First-principles data

formula, symmetry, case, functional, remark, result, measured
Ga2Sn2O3, P21/m, -, r²SCAN+rVV10, -, net magnetic moment 0.00 μB per atom, -
cubic lithium silver mercury antimonide (Li5AgHg3Sb4), #215, pair: Ag Hg, "PET-MAD, in a cluster expansion on structures that the potential relaxed and DFT didn't", or higher, temperature of full disorder by a learned potential's cluster expansion 4000 K, -
monoclinic silver zirconium oxide (AgZrO3), #4, -, r2SCAN, -, formation energy -2.27 eV per atom, -
triclinic lithium niobium oxide (Li4NbO5), #2, -, r2SCAN, -, volume 9.3 Å³ per atom, -
monoclinic ruthenium niobium oxide (RuNbO5), #14, -, r²SCAN+rVV10, -, formation energy -1.98 eV per atom, -
triclinic Ag4CdFe2SnO8, #1, -, r2SCAN, -, largest atomic moment 3.59 μB; magnetisation 0.00 T; lead of parallel spins over the best other order -174 meV per magnetic atom, -
rhombohedral scandium boride (Sc9B), #166, -, r2SCAN, -, formation energy -0.13 eV per atom, -
hexagonal SrZr(BO3)2, #176, -, r2SCAN, -, theoretical least direct gap 5.25 eV, -
InGe, F-43m, -, r2SCAN, -, net magnetic moment 0.00 μB per atom, -
SrO2, C2, -, r2SCAN, -, formation energy -1.86 eV per atom, SrO2 (I4/mmm): formation enthalpy = -641.42 kJ/mol (298 K)
orthorhombic strontium cobalt selenide (Sr2CoSe4), #57, -, r2SCAN, the magnetic order is undecided, largest atomic moment 2.18 μB; magnetisation 0.00 T; lead of parallel spins over the best other order -80 meV per magnetic atom, -
cubic Sr12Pb4Po3Te13, #229, -, an optimally tuned hybrid (PBE-based), -, tuned share of exact exchange at short range 33.8 %; spread of the Wannier function that it's tuned on 4.77 Å², -